formula & symmetry & case & functional & result \\
\hline
Cr2Co3Ir3 & Fmmm & +2.25% uniaxial strain along [100] & SevenNet-l3i5 (machine-learned potential) & strain-induced change in total energy 2.003 meV/atom; uniaxial stress (+ tensile, − compressive) 2.405 GPa \\
LuLaMgO4 & Aem2 & under 2 GPa pressure & r2SCAN & electron effective mass m* 1.21 m_0 \\
Sn2Ge3Se2Te3 & Imm2 & under uniaxial strain of +1.5% in the [001] direction & r2SCAN & d_max from Ge to its first coordination shell 3.630 Å; average transverse strain -0.277 % \\
Bi4P2Se3 & P-3m1 & - & rev-vdW-DF2 & formation energy -0.17 eV atom⁻¹ \\
Cu6Pb & R-3m & - & r2SCAN & D_calc 10.04 g/cm³; mean nearest-neighbour distance 2.461 Å; unit-cell parameter a 4.109 Å; c lattice constant 19.97 Å; average distance from the Pb site to its 8 nearest neighbors 2.781 Å \\
B7AlAs2Sb6 & Pm & - & PET-MAD-S 1.6 (machine-learned potential) & GH 72.88 GPa; Young's modulus (Voigt–Reuss–Hill average) 174.8 GPa; ν_VRH 0.199; empirical Vickers hardness estimate 11.01 GPa; longitudinal sound velocity vl (polycrystalline) 5.872 km/s; speed of sound (shear waves, polycrystal) 3.598 km/s \\
NbVO5 & P4/nmm & +1.5% uniaxial deformation along [100], cell otherwise fixed & optB88-vdW & calculated Eg (direct) 1.240 eV \\
TiMoSe2Te2 & P3m1 & under 1.5 GPa pressure & HSE06 & density of states N(E) averaged over approximately EF ± 0.2 eV 0.224 states/eV per atom \\